Crystal & Symmetry & Method & Calculated density [g/cm^3] & Decomposition energy (negative if stable) [meV/atom] & Atomization energy per atom [eV atom⁻¹] \\
\hline
LiAsN2 & Pna21 & r2SCAN meta-GGA & 4.21 & 43 & 3.76 \\